crystal, symmetry, method, result
Au5Mg4Y, "P4/mmm, no. 123", r2SCAN, bulk elastic modulus 90 GPa
BaCu5As3, Cmcm, r2SCAN, interband contribution to ε2 at 0.5 eV 39; interband contribution to ε2 at 0.75 eV 31; interband contribution to ε2 at 1 eV 17; interband contribution to ε2 at 1.25 eV 12; interband contribution to ε2 at 1.5 eV 7.6; interband contribution to ε2 at 2 eV 10